First-principles data

PBEsol on HSE06 geometries gives a Liᵢ-Sc_Hf pair in baddeleyite-type HfO₂ (charge +1, spin 1/2, about C1 symmetry, nucleus: Hf with 7 O at 2.04 to 2.21 Å, 2.21 Å from the atom with the most spin) a N↑ − N↓ in the atom's Voronoi cell of -0.009 electrons.